| Crystal | Symmetry | Case | Functional | Remark | Result |
|---|---|---|---|---|---|
| free-standing rutile (P42/mnm) TiO2(110) slab with 4 cation layers | - | 2×1 supercell, 2 × (O adsorbed as peroxide) per 38 Å² cell on each surface | r2SCAN+rVV10 | not checked against measurements | ⟨d_bond⟩ in cation layer 1 from the surface (both faces averaged) 1.955 angstrom; ⟨d_bond⟩ in cation layer 2 from the surface (both faces averaged) 1.950 angstrom |
| reaction RuO(tmm)* → Ru(tmm)* + O* on Ru(0001) | - | tmm: trimethylenemethane | r2SCAN+rVV10//rev-vdW-DF2 | the same calculation in rev-vdW-DF2 missed its lab check; the saddle has no imaginary mode on a rigid slab | forward barrier Ea,fwd, referenced to the adsorbed reactant 0.54 eV |
| indium phosphide | #216 | pure shear stress on the (110) plane in the [001] direction | r2SCAN | - | ΔV/V0 at shear strain γ = 21% -0.3 %; ΔV/V0 at shear strain γ = 24.5% -0.5 %; ΔV/V0 at shear strain γ = 26.2% -0.8 %; ΔV/V0 at shear strain γ = 27.1% -1.1 %; ΔV/V0 at shear strain γ = 28% -2.2 % |
| a-SiO2 slab with 4.1 surface OH per nm² | - | reaction O-[C4H12NSi]* + Hf(OtBu)4 → O-Hf(OtBu)3* + [C4H12NSi]OtBu (Hf(OtBu)4 = tetrakis(tert-butoxo)hafnium) at a full inhibitor layer of bis(dimethylamino)dimethylsilane (bound by SiMe2(NMe2)2 + H* → SiC4H12N* + C2H7N; 2.1 per nm²), less one molecule per cell,, 1.45 nm² surface unit cell, gas-phase pressure of 10 Pa | transition-state theory on ωB97M-V//r2SCAN+rVV10 | not checked against measurements; crowded by its periodic images; from a constrained structure, not a true saddle; one patch of a glass that a learned potential made; the reference layer relaxed to a lower form; the slab has a lower form; with estimated vibrations | decadic logarithm of the rate coefficient in s⁻¹ for reaction out of the adsorbed state at 250 °C -5.3 |
| the reaction SiF2N(CH3)2* → SiFN(CH3)2* + F* on Si-terminated NbSi2(10-12) | - | - | harmonic transition-state theory on RPBE//rev-vdW-DF2 | - | log10 k_fwd (s⁻¹) at 200 °C 0.6; log10 k_fwd (s⁻¹) at 300 °C 2.7; log10 k_fwd (s⁻¹) at 400 °C 4.2; log10(k_rev/s⁻¹) at 300 °C, per site at unit coverages 7.9 |
| gas-phase ion-pair formation e⁻ + TaCl4(StBu) → TaCl3(StBu)⁺ + Cl⁻ + e⁻ | - | - | PBE0-D3(BJ)//ωB97X-D3(BJ) | not checked against measurements | thermochemical onset at 0 K 6.61 eV |
| hafnium | #194 | vacancy-mediated migration of ruthenium, replacing hafnium, with a hafnium-site vacancy as its partner | r2SCAN | this method missed its lab check on differences between solutes | intrinsic diffusion activation energy (equilibrium vacancies) 3.21 eV; diffusion activation energy at constant vacancy concentration 0.69 eV |
| gaseous TiCl2Br2⁺ | - | doublet, cation of: dibromodichlorotitanium | ωB97X-D3(BJ) | - | zero-point vibrational energy 0.136 eV; lowest normal-mode frequency (harmonic) 69 cm-1; highest vibrational frequency in the harmonic approximation 587 cm-1 |
| amorphous InGaZnO4 | - | O atom (bonded to 1 In, 2 Ga and 1 Zn; 2.78 Å from the defect) at an O vacancy holding two H (charge +2; as one H on metal and a hydroxyl; the missing O was bonded to 2 Ga and 1 Zn; nearest metals Ga at 1.8 Å, Ga at 1.9 Å, Zn at 2.5 Å, Zn at 3.9 Å and Ga at 3.9 Å) | r2SCAN | not checked against measurements; a learned potential made the glass; without the cell's charged background, about 0.2 eV higher per unit of positive charge; with the core hole its sign may differ | ΔEB(O 1s, initial state) with respect to the pristine-film O average 0.87 eV; initial-state chemical shift of the O 1s XPS binding energy from the same atom's defect-free value 0.54 eV |
| Al | Fm-3m | in biaxial tension in (110), equal strains in the plane, free along its normal | RPBE | past the first instability in r2SCAN | average in-plane true stress at 14% biaxial strain 9.87 GPa; average in-plane true stress at 16% biaxial strain 10.3 GPa; average in-plane true stress at 18% biaxial strain 10.6 GPa; average in-plane true stress at 20% biaxial strain 10.7 GPa; average in-plane true stress at 22% biaxial strain 10.7 GPa; average in-plane true stress at 24% biaxial strain 10.6 GPa |
| an O vacancy in amorphous In-Zn oxide (In:Zn = 2:1) | - | 168-atom sample no. 3 | r2SCAN + transition-state theory | a learned potential made the glass; not checked against measurements; corrected for the glass's own relaxation; a lower path may be missing | log10 of the defect diffusion coefficient in cm²/s for charge state +2 at 100 °C -15.9; log10 of the defect diffusion coefficient in cm²/s for charge state +2 at 200 °C -12.6; log10 of the defect diffusion coefficient in cm²/s for charge state +2 at 300 °C -10.6; log10 of the defect diffusion coefficient in cm²/s for charge state +2 at 400 °C -9.2 |
| freestanding (011)-oriented ZrO2 thin film 5 cation layers thick, cut from the ferroelectric orthorhombic Pca2_1 phase | - | polar c axis, bare surfaces | r2SCAN on r2SCAN+rVV10 geometries | not checked against measurements; it may have no barrier to the lower form; only metastable | vacuum level offset ΔE_vac (positive polar face minus negative polar face) -1.32 eV |